* O_i near the a-Hf0.5Zr0.5O2/a-SiO2 interface, 4.0 Å into the amorphous Hf0.5Zr0.5O2 layer from interface #1, charge-+2 geometry bonded to 3 Hf + 1 O, charge--2 geometry bonded to 1 Hf + 1 Si: HSE06 (remark: one site in one model; the defect moves or rebonds away from this site) net spin polarization N↑ − N↓ in charge state +1 1 μB, nearest-neighbor distance of the O atom, to Hf, charge state +1 2.250 Å, q_IAO(O), charge state +1 -0.49 e, Hirshfeld spin population of the most spin-polarized atom, O, charge state +1 0.78 μB